According to HSE06, the (100) surface of RbAgO₂ (Cmcm) (11.6 Å thick layer) has an electron affinity of 2.65 eV. According to PBEsol, Ge at the Sb position (Ge_Sb) (11-fold site) in Li₂Sb (P6̄2c) (sublattice concentration 1/12) (remark: doubtful) has a substitution energy of 1.25 eV. According to r²SCAN+D3(BJ)-ATM, the (110) surface of SrScAgSSe₂ (Cmcm) (3.8 Å thick layer) has an electron affinity of 3.63 eV. At the HISS level, Bi at the Sn position (Bi_Sn) (site 1 of 2) in Ni₁₅Sn₄Sb (P4/mmm) (x_Bi = 25%) (remark: doubtful: the average over energy may be far from the value at the Fermi level itself, and can even change the other way) shows a N(E) within ~0.4 eV of E_F of 0.303 states/eV per atom.